{"compound": "MeCpH on Rh(100)", "system": "MeCpH: 1-methylcyclopentadiene", "method": "r2SCAN+rVV10//rev-vdW-DF2", "remark": "the same calculation in rev-vdW-DF2 missed its lab check on binding energies", "ΔG of adsorption at 200 °C and a pressure of 10 Pa, harmonic adsorbate model [eV]": -1.72, "ΔG of adsorption at 300 °C and a pressure of 10 Pa, harmonic adsorbate model [eV]": -1.43, "ΔG of adsorption at 400 °C and a pressure of 10 Pa, harmonic adsorbate model [eV]": -1.14}
{"compound": "Al(C2H5)2I(ads) on Al3Ta(110) with Al termination", "method": "optB88-vdW//rev-vdW-DF2", "remark": "the same calculation in rev-vdW-DF2 missed its lab check on binding energies; some starts fell apart, so it may be short-lived", "ΔG of adsorption at 300 °C and a pressure of 10 Pa, harmonic adsorbate model [eV]": -0.07, "ΔG of adsorption at 400 °C and a pressure of 10 Pa, harmonic adsorbate model [eV]": 0.21}
{"compound": "AlCpCl2 adsorbed on Al/Ru-terminated RuAl(110)", "method": "optB88-vdW//rev-vdW-DF2", "remark": "the same calculation in rev-vdW-DF2 missed its lab check on binding energies; an adsorbate's ring lies on the surface, and has nearly left its metal", "ΔG of adsorption at 200 °C and a pressure of 10 Pa, harmonic adsorbate model [eV]": -1.87, "ΔG of adsorption at 300 °C and a pressure of 10 Pa, harmonic adsorbate model [eV]": -1.57, "ΔG of adsorption at 400 °C and a pressure of 10 Pa, harmonic adsorbate model [eV]": -1.27}
{"compound": "AlH2Cp adsorbed on Al-terminated Ni2Al3(10-11)", "method": "r2SCAN+rVV10//rev-vdW-DF2", "remark": "the same calculation in rev-vdW-DF2 missed its lab check on binding energies; an adsorbate's ring lies on the surface, and has nearly left its metal", "ΔG of adsorption at 200 °C and a pressure of 10 Pa, harmonic adsorbate model [eV]": -1.15, "ΔG of adsorption at 300 °C and a pressure of 10 Pa, harmonic adsorbate model [eV]": -0.83, "ΔG of adsorption at 400 °C and a pressure of 10 Pa, harmonic adsorbate model [eV]": -0.51}
{"compound": "SiH4 adsorbate on the Si termination of HfSi(210) (axis convention b < c < a)", "method": "optB88-vdW//rev-vdW-DF2", "remark": "the same calculation in rev-vdW-DF2 missed its lab check on binding energies", "ΔG of adsorption at 200 °C and a pressure of 10 Pa, harmonic adsorbate model [eV]": 0.04, "ΔG of adsorption at 300 °C and a pressure of 10 Pa, harmonic adsorbate model [eV]": 0.28, "ΔG of adsorption at 400 °C and a pressure of 10 Pa, harmonic adsorbate model [eV]": 0.52}
{"compound": "CH2NCCH adsorbed on Al/Cu-terminated θ-CuAl2(101)", "method": "RPBE//rev-vdW-DF2", "remark": "the same calculation in rev-vdW-DF2 missed its lab check on binding energies", "ΔG of adsorption at 200 °C and a pressure of 10 Pa, harmonic adsorbate model [eV]": -0.20, "ΔG of adsorption at 300 °C and a pressure of 10 Pa, harmonic adsorbate model [eV]": 0.09, "ΔG of adsorption at 400 °C and a pressure of 10 Pa, harmonic adsorbate model [eV]": 0.38}
{"compound": "CH3NC(CH3)NCH2 on Co/Si-terminated CoSi2(110)", "method": "rev-vdW-DF2", "remark": "this method missed its lab check on binding energies", "ΔG of adsorption at 200 °C and a pressure of 10 Pa, harmonic adsorbate model [eV]": -1.81, "ΔG of adsorption at 300 °C and a pressure of 10 Pa, harmonic adsorbate model [eV]": -1.50, "ΔG of adsorption at 400 °C and a pressure of 10 Pa, harmonic adsorbate model [eV]": -1.20}
{"compound": "Al(CH3)3(ads) on Pt(111)", "method": "r2SCAN+rVV10//rev-vdW-DF2", "remark": "the same calculation in rev-vdW-DF2 missed its lab check on binding energies; a bond is so stretched that an adsorbate may be little more than its pieces", "ΔG of adsorption at 200 °C and a pressure of 10 Pa, harmonic adsorbate model [eV]": -1.74, "ΔG of adsorption at 300 °C and a pressure of 10 Pa, harmonic adsorbate model [eV]": -1.45, "ΔG of adsorption at 400 °C and a pressure of 10 Pa, harmonic adsorbate model [eV]": -1.16}
{"compound": "Ti(N(CH3)2)2Cl2 adsorbate on the Si/Ti-terminated Ti5Si3 (0001) surface", "method": "RPBE//rev-vdW-DF2", "remark": "the same calculation in rev-vdW-DF2 missed its lab check on binding energies", "ΔG of adsorption at 200 °C and a pressure of 10 Pa, harmonic adsorbate model [eV]": 0.52, "ΔG of adsorption at 300 °C and a pressure of 10 Pa, harmonic adsorbate model [eV]": 0.86, "ΔG of adsorption at 400 °C and a pressure of 10 Pa, harmonic adsorbate model [eV]": 1.20}
{"compound": "Ni(acac)2 adsorbed on Al-terminated NiAl(100)", "system": "acac: acetylacetonate", "method": "optB88-vdW//rev-vdW-DF2", "remark": "the same calculation in rev-vdW-DF2 missed its lab check on binding energies", "ΔG of adsorption at 200 °C and a pressure of 10 Pa, harmonic adsorbate model [eV]": -5.28, "ΔG of adsorption at 300 °C and a pressure of 10 Pa, harmonic adsorbate model [eV]": -4.92, "ΔG of adsorption at 400 °C and a pressure of 10 Pa, harmonic adsorbate model [eV]": -4.56}
{"compound": "MoOI2 on the Mo/Si-terminated (110) surface of tetragonal MoSi2", "method": "RPBE//rev-vdW-DF2", "remark": "the same calculation in rev-vdW-DF2 missed its lab check on binding energies", "ΔG of adsorption at 200 °C and a pressure of 10 Pa, harmonic adsorbate model [eV]": -1.71, "ΔG of adsorption at 300 °C and a pressure of 10 Pa, harmonic adsorbate model [eV]": -1.39, "ΔG of adsorption at 400 °C and a pressure of 10 Pa, harmonic adsorbate model [eV]": -1.07}
{"compound": "SiHF3 adsorbed on Si-terminated ZrSi2(021) (axes c < a < b)", "method": "r2SCAN+rVV10//rev-vdW-DF2", "remark": "the same calculation in rev-vdW-DF2 missed its lab check on binding energies", "ΔG of adsorption at 200 °C and a pressure of 10 Pa, harmonic adsorbate model [eV]": 0.85, "ΔG of adsorption at 300 °C and a pressure of 10 Pa, harmonic adsorbate model [eV]": 1.06, "ΔG of adsorption at 400 °C and a pressure of 10 Pa, harmonic adsorbate model [eV]": 1.27}
{"compound": "Al(N(CH3)2)2(Me-amd) adsorbed on Al/Sc-terminated Al3Sc(111)", "system": "Me-amd: N,N'-dimethylacetamidinate", "method": "r2SCAN+rVV10//rev-vdW-DF2", "remark": "the same calculation in rev-vdW-DF2 missed its lab check on binding energies", "ΔG of adsorption at 200 °C and a pressure of 10 Pa, harmonic adsorbate model [eV]": -0.23, "ΔG of adsorption at 300 °C and a pressure of 10 Pa, harmonic adsorbate model [eV]": 0.11}
{"compound": "HfF3 on Hf/N-terminated HfN(100)", "method": "RPBE//rev-vdW-DF2", "remark": "the same calculation in rev-vdW-DF2 missed its lab check on binding energies", "ΔG of adsorption at 200 °C and a pressure of 10 Pa, harmonic adsorbate model [eV]": -1.21, "ΔG of adsorption at 300 °C and a pressure of 10 Pa, harmonic adsorbate model [eV]": -0.93, "ΔG of adsorption at 400 °C and a pressure of 10 Pa, harmonic adsorbate model [eV]": -0.65}
{"compound": "CH2CF2(ads) on Ir(100)", "method": "optB88-vdW//rev-vdW-DF2", "remark": "the same calculation in rev-vdW-DF2 missed its lab check on binding energies", "ΔG of adsorption at 200 °C and a pressure of 10 Pa, harmonic adsorbate model [eV]": -0.37, "ΔG of adsorption at 300 °C and a pressure of 10 Pa, harmonic adsorbate model [eV]": -0.10, "ΔG of adsorption at 400 °C and a pressure of 10 Pa, harmonic adsorbate model [eV]": 0.16}
{"compound": "MoOI3(ads) on Mo5Si3(110) with Si termination", "method": "RPBE//rev-vdW-DF2", "remark": "the same calculation in rev-vdW-DF2 missed its lab check on binding energies", "ΔG of adsorption at 200 °C and a pressure of 10 Pa, harmonic adsorbate model [eV]": -0.47, "ΔG of adsorption at 300 °C and a pressure of 10 Pa, harmonic adsorbate model [eV]": -0.14, "ΔG of adsorption at 400 °C and a pressure of 10 Pa, harmonic adsorbate model [eV]": 0.18}